Simulation summary

[GGA-PBEsol] Ta2KAgS6 (Cmmm, No. 65): volume per atom = 20.5 Å³/atom
[rev-vdW-DF2] W2Se3Te (P3m1, No. 156), at 2 GPa: volume per atom = 20.9 Å³/atom
[GGA-PBE] CdZrO3 (R3c): calculated band-gap energy = 2.67 eV
[PET-OMat-S (machine-learned potential)] CuAuI2 (R3m, No. 160) (remark: without LO-TO splitting): top zone-centre optical mode = 138 1/cm
[r²SCAN] TiSiC2 (P3m1), -2.4% uniaxial strain along [1-100], other dimensions held: calculated band-gap energy = 1.05 eV
[PBEsol+U] Ti2LaKO6 (Amm2, No. 38), +1% biaxial strain in the (001) plane: calculated band-gap energy = 2.12 eV
[MACE-MPA-0 (machine-learned potential)] Sr2ZrRuO6 (C2/m): formation energy = -2.67 eV atom⁻¹
[rSCAN] Fe (Im-3m, No. 229), spins alternating (110) planes: net magnetization = 0.00 Bohr magnetons per atom [measured: Fe (Im-3m): saturation moment per atom 2.221 μB (0 K)]
[GGA-PBE] Fe3Se4 (C2/m, No. 12), spins alternating (010) planes (remark: doubtful: it includes the strain energy of another functional's geometry): energy difference E − E(FM start) = 41.05 meV per Fe atom
[r²SCAN] fluorite-type Ga2Pt: N(E) within ~0.2 eV of EF = 0.356 states/eV per atom, average Fermi velocity = 11.31 10⁵ m/s
[PBE+U] HgPbSSe (P3m1, No. 156): hole conductivity effective mass (directional harmonic mean) = 0.731 m_0
[GGA-PBEsol] ZnCd2MgS4 (Cm, No. 8): electron band mass = 0.17 m_0
[GGA-PBEsol] GeSiO4 (P21/c, No. 14): electron band mass = 0.36 m_0
[revPBE] Na2Cd3Te4 (P-43m): electron band mass = 0.11 m_0
[GGA-PBEsol] VMoTa2C4 (R-3m, No. 166), +0.5% biaxial strain in the (0001) plane: a = 3.100 Å, unit-cell edge length c = 29.75 Å, mass per unit volume = 11.21 g cm⁻³, average nearest-neighbour interatomic distance = 2.166 Å, shortest C–neighbor distance in the first coordination shell = 2.131 Å, maximum first-shell bond length around carbon = 2.206 Å
[GGA-PBEsol] MoWS4, 2D slab, +2% uniaxial strain in its plane, at right angles to a shortest lattice vector: frequency of the lowest Γ-point optical mode (negative values denote imaginary frequencies) = 139.9 1/cm